Compound; Symmetry; Case; Functional; Remark; Formation enthalpy [eV per atom]
Pb2BiTaO6; Amm2; -; DFT-PBE; doubtful: it includes the strain energy of another functional's geometry; -1.65
InB5N6; P-62m; -; PET-OMat-S+D3(BJ) (machine-learned potential); -; -0.77
SnSi2O6; C2; -; rev-vdW-DF2; doubtful: it includes the strain energy of another functional's geometry; -2.42
HfNbC2; P4/mmm; -; PET-OMAD-S (machine-learned potential); -; -0.85
Al2B2N3P; P-6m2; -; PET-OMAD-S (machine-learned potential); doubtful: it includes the strain energy of another functional's geometry; 1.03
CdI2 (cadmium iodide); -; two-dimensional (2D) nanosheet; PBE+D2; doubtful: it includes the strain energy of another functional's geometry; -0.74
NdZn2Si2 (neodymium zinc silicide); I4/mmm; -; PET-OMat-S (machine-learned potential); -; -0.38
CuInW2O8 (copper indium tungsten oxide); P2; -; DFT-PBE; -; -1.77
Ba2TiPbO6 (barium titanium lead oxide); Fm-3m; -; DFT-PBE; -; -2.34
Au4TiS4 (gold titanium sulfide); I-42m; -; PW91; doubtful: it includes the strain energy of another functional's geometry; -0.27
Hf2Si4C5; R-3m; -; PET-OMat-S (machine-learned potential); doubtful: it includes the strain energy of another functional's geometry; -0.22
Cd3SnS2Te2; P4/mmm; -; DFT-PBEsol; -; -0.33